Simulation summary

DFT (LDA) gives ZrSi (Cmmm, #65) (on the lattice of TiSi) a lowest optical phonon at the zone centre (negative if imaginary) of 199.0 cm⁻¹. DFT (PBE) gives KNaSbNbO6 (F-43m, #216) a lowest optical phonon at the zone centre (negative if imaginary) of -33.26 cm⁻¹, a mean electronic relative permittivity of 4.751, a long-wavelength refractive index (mean over directions) of 2.180 and a birefringence (extraordinary less ordinary index) of 0.000. GFN1-xTB (tight binding) gives GeC (P3m1, #156) (-4.5% biaxial strain in the (0001) plane, other dimensions held) a lowest optical phonon at the zone centre (negative if imaginary) of 86.66 cm⁻¹. PET-MAD-S 1.6 (machine-learned potential) predicts that Ba2Zr2N3F3 (P4mm, #99) has a lowest optical phonon at the zone centre (negative if imaginary) of 61.16 cm⁻¹. PET-OMat-S (machine-learned potential) predicts that In3AlAs3Bi (Amm2) has a lowest optical phonon at the zone centre (negative if imaginary) of 18.35 cm⁻¹. PET-OMat-S (machine-learned potential) predicts that RhCoAl2 (C2/m, #12) (remark: not the ground state) has a lowest optical phonon at the zone centre (negative if imaginary) of 139.3 cm⁻¹. DFT (PBEsol) predicts that SnSi3 (Fmm2, #42) (+2% uniaxial strain along [001]) has a lowest optical phonon at the zone centre (negative if imaginary) of 90.32 cm⁻¹. MACE-MPA-0 (machine-learned potential) gives GaAlSe3 (Cm) a lowest optical phonon at the zone centre (negative if imaginary) of 54.62 cm⁻¹.